Computed values

[HSE06] MgPbSe2 in Pmn21: computed E_gap = 1.62 eV
[revPBE0] BaFLaS2 in P4/nmm, no. 129, -1% equibiaxial strain in (100): computed E_g (direct) = 2.112 eV, E_strain = 1.632 meV per atom, mean in-plane stress σ_∥ (positive = tensile) = -0.987 GPa
[HSE06] GeNiZr in P4/nmm, no. 129 (remark: doubtful: it includes the strain energy of another functional's geometry): E_f = -0.83 eV atom⁻¹
[HSE06] Br4InNa2Tl in P2/m, no. 10: computed E_gap = 3.29 eV
[MACE-MPA-0 (machine-learned potential)] ordered AlP0.5Sb0.5 in P-4m2, no. 115, +1% equibiaxial strain in (110): average volume per atom = 25.0 Å³ per atom
[r²SCAN] Ag2GaSr in R-3m, no. 166, uniaxial [1-100] strain of +0.8%: lowest ω_opt(Γ) (< 0 if imaginary) = 42.45 cm^-1
[r²SCAN] AlBGa2P4 in P-42m, no. 111: lowest ω_opt(Γ) (< 0 if imaginary) = 117.2 cm^-1
[MACE-MPA-0 (machine-learned potential)] Ta3NbAs4O4 in P1: isotropic shear modulus μ (Hill approximation) = 33.24 GPa, modulus of elasticity (Hill average) = 91.33 GPa, VRH Poisson's ratio = 0.374, aggregate compressional wave velocity V_P = 4.372 km/s, transverse elastic wave velocity in the polycrystal = 1.962 km/s, θ_D^el = 261.4 K
[r²SCAN] Ca2Si3 in Immm, no. 71: ρ = 2.615 g/cc, mean nearest-neighbour (NN) spacing = 2.714 angstrom, lattice parameter a = 4.008 angstrom, unit cell dimension b = 5.747 angstrom, c lattice constant = 9.064 angstrom, Si-site bond distance averaged over the first neighbor shell = 2.567 angstrom
[r2SCAN+D3(BJ)] AgBrCl3Ga in P1, no. 1, uniaxial [100] strain of +1%: computed E_gap = 3.65 eV
[PET-MAD-S 1.6 (machine-learned potential)] ordered Mg1.5Zn0.5Ag in P4/mmm, no. 123: bulk modulus K = 62 GPa
[PBEsol] lime (CaO), ε_biax = +1.6% in the (111) plane, all other strains zero: mean high-frequency relative permittivity = 3.843, long-wavelength refractive index n_∞ averaged over polarisation directions = 1.960, refractive index difference n_e − n_o = -0.007; vs observed: unstrained CaO (lime, Fm-3m): refractive index = 1.838 (at 589 nm); unstrained CaO (rock-salt, Fm-3m): electronic permittivity = 3.3
[HSE06] InPdPtTi in F-43m, no. 216: density of states N(E) averaged over approximately E_F ± 0.2 eV = 0.615 states/eV per atom, average electron speed at the Fermi level = 4.053 10⁵ m/s
[r²SCAN] F2LaLuS2 in C2/m, no. 12: average volume per atom = 17.8 Å³ per atom
[MACE-MPA-0 (machine-learned potential)] Al2O9Sr3Ti in P-3m1, no. 164, +1% equibiaxial strain in (0001): E_strain = 2.016 meV per atom, mean in-plane stress σ_∥ (positive = tensile) = 2.766 GPa
[r²SCAN] C2Mg in P42/mnm, no. 136, ε_biax = +1% in the (001) plane, all other strains zero: lowest ω_opt(Γ) (< 0 if imaginary) = -106.4 cm^-1, mean high-frequency relative permittivity = 3.870, long-wavelength refractive index n_∞ averaged over polarisation directions = 1.967, refractive index difference n_e − n_o = -0.154